Computed values

CoGaGe₂ (P4/nmm, no. 129) by r²SCAN -> V/N 15.8 A^3/atom
Hf₂WO₇ (P1̄, no. 2) by r²SCAN -> V/N 12.3 A^3/atom
FeCoAu₂ (P4/nmm, no. 129) by r²SCAN -> V/N 14.7 A^3/atom
Mn₂Au₃Sb₃ (I4̄m2, no. 119) by r²SCAN+rVV10 -> V/N 23.4 A^3/atom